## Pd2BaRa7Te2 (P3m1, trigonal)
r²SCAN+rVV10 results
mean atomic volume: 52.4 Å³/atom

## LiInTe2 (lithium indium telluride) (Pna2_1, orthorhombic)
r²SCAN+rVV10 results
mean atomic volume: 32.8 Å³/atom

## Nb2BaTe4 (Pbcm, orthorhombic)
HSE06 results
mean atomic volume: 30.6 Å³/atom

## TaSe3 (tantalum triselenide) (P2_1/m, monoclinic)
optB86b-vdW results
mean atomic volume: 21.7 Å³/atom

## MoWSe2S2 (P-6m2, hexagonal)
HSE06+D3 results
mean atomic volume: 17.7 Å³/atom

## GaZn2Cu2 (P3m1, trigonal)
r²SCAN results
mean atomic volume: 14.2 Å³/atom

## Mg6Sc2N (P-31m, trigonal)
r²SCAN results
mean atomic volume: 20.5 Å³/atom

## Ba3Y4O9 (R-3c)
r²SCAN results
mean atomic volume: 17.0 Å³/atom

## In7BiSb2Te6 (P1, triclinic)
HSE06 results
mean atomic volume: 36.3 Å³/atom

## Li2Pb2O5 (C2/m), no spin
r²SCAN results
mean atomic volume: 13.1 Å³/atom

## IrLiSe2 (R-3m, rhombohedral)
r²SCAN+rVV10 results
mean atomic volume: 18.3 Å³/atom

## NaLuF4 (sodium lutetium fluoride) (P3, trigonal)
r²SCAN results
mean atomic volume: 11.6 Å³/atom

## In3ScNa2K2O8 (R-3m, rhombohedral)
r²SCAN results
mean atomic volume: 13.2 Å³/atom

## LiB3O2N2 (P21/m)
HSE06 results
mean atomic volume: 10.6 Å³/atom

## Bi3AgBa5 (P6_3/mcm, hexagonal)
r²SCAN+rVV10 results
mean atomic volume: 40.2 Å³/atom

## Al5Co6Ge (Cmmm, orthorhombic)
r²SCAN results
mean atomic volume: 11.4 Å³/atom